{"compound": "SrCuInSe3", "space_group": "P21/m, No. 11", "method": "PBEsol", "minimum optical phonon frequency ω_min at the Γ point (imaginary modes negative) [cm⁻¹]": 41.03, "isotropic average of the lattice thermal conductivity tensor at room temperature [W/m-K]": 1.352, "isotopically pure lattice thermal conductivity κ_pure at room temperature, averaged over x, y and z [W/m-K]": 1.355}